crystal & system & method & average distance from the lead atom in the uppermost atomic layer to the host atoms bonded to it [Å] & avg. Pb-host bond length (Pb in atomic layer 2) [Å] & mean length of the Pb atom's bonds to the host (in the third atomic layer (between the dimer rows)) [Å] & mean length of the Pb atom's bonds to the host (in the third atomic layer (under a dimer row)) [Å] & mean length of the Pb atom's bonds to the host (in the fourth atomic layer (between the dimer rows)) [Å] & mean length of the Pb atom's bonds to the host (in the fourth atomic layer (under a dimer row)) [Å] \\
\hline
Cl-terminated Si(001)-(2×1) & neutral Pb atom on Si's site, 2.36 nm² simulation cell & r2SCAN+rVV10 & 2.65 & 2.62 & 2.59 & 2.59 & 2.60 & 2.56 \\